B(Ge)-Va(Si) in zinc-blende SiGe (an ordered alloy, charge -1, spin 1, about C3v symmetry, nucleus: Si with 4 Ge at 2.40 to 2.42 Å, 2.42 Å from the atom with the most spin, mean of 6 alike) was studied in DD-PBE0 on HSE06 geometries (remark: the ground state is unsure; the isotropic part lacks core polarization), where its isotropic hyperfine constant a(²⁹Si) equals -14.1 MHz and its ²⁹Si anisotropic HFCC A_aniso (A∥ = A_iso + 2A_aniso) equals -3.05 MHz.